Simulation summary

gallium orthoborate (P21) was studied in r2SCAN meta-GGA, where its ΔE_f equals -2.25 eV/atom.

RuAl2 (P6222) was studied in r2SCAN meta-GGA, where its ΔE_f equals -0.75 eV/atom.

Within HSE06 hybrid DFT, In4GaP5 (Cmc21) is found to have a ΔE_f of -0.36 eV/atom.

LiB6C8N6 (Pmm2) was studied in optB86b-vdW, where its ΔE_f equals -0.77 eV/atom.

InSn (P63/mmc) was studied in r2SCAN meta-GGA, where its ΔE_f equals 0.12 eV/atom.

Within r2SCAN+D4, HfSe (P4/nmm) is found to have a ΔE_f of -1.20 eV/atom.

Within r2SCAN meta-GGA, Hf4NH5 (R3m) is found to have a ΔE_f of -0.81 eV/atom.

Within r2SCAN meta-GGA, RbHgCd2Te3 (P42/mnm) is found to have a ΔE_f of -0.63 eV/atom.

Within r2SCAN+U+rVV10, MgNiGeO4 (Imma) is found to have a ΔE_f of -2.13 eV/atom.

rocksalt silver monoiodide was studied in HSE06 hybrid DFT, where its ΔE_f equals -0.33 eV/atom. When AgI (phase not stated) is measured, the formation enthalpy is -61.84 kJ/mol (298 K).

Cs5GeSb2As (Pnma) was studied in HSE06 hybrid DFT, where its ΔE_f equals -0.45 eV/atom.

KYCd2Te4 (P-3m1) was studied in r2SCAN+rVV10, where its ΔE_f equals -1.06 eV/atom.